Computed values

the reaction Mo(NH3)Cl2* → Mo(NH3)Cl* + Cl* on Mo/N-terminated β-Mo2N(001); rev-vdW-DF2 (remark: this method puts whole depositions too far uphill); reaction energy (each species adsorbed separately): 0.38 eV
surface reaction SiHCl_ads → SiH_ads + Cl_ads on single-crystal Mo(110); optB88-vdW//rev-vdW-DF2 (remark: not checked against measurements); reaction energy (each species adsorbed separately): -0.97 eV
dissociation step *CH3C(CH)(CH3)NH2 → *CH3C(CH)CH3 + *NH2 on the (111) facet of Cu; RPBE//rev-vdW-DF2 (remark: not checked against measurements); reaction energy (each species adsorbed separately): 0.09 eV
non-crystalline Al2O3 with 7.2 surface OH groups per square nanometer, reaction AlMe3 → AlMe2* + Me* (AlMe3 = trimethylaluminium) at a full inhibitor layer of (dimethylamino)trimethylsilane (bound by SiMe3(NMe2) + H* → SiC3H9* + C2H7N; 2.7 per nm²), less one molecule per cell,, 1.11 nm² of surface per supercell; r2SCAN+rVV10 (remark: not checked against measurements; one patch of a glass that a learned potential made; the slab has a lower form); reaction energy (from the separated reactants to the adsorbed products): 0.03 eV